First-principles data

formula	functional	work per unit area to separate the interface into two free surfaces [J/m^2]	shortest film–substrate distance [Å]	interfacial dipole energy [eV]
tetragonal strontium disulfide (112) on a tetragonal germanium dioxide (100) substrate	r²SCAN+rVV10	0.813	2.38	-1.65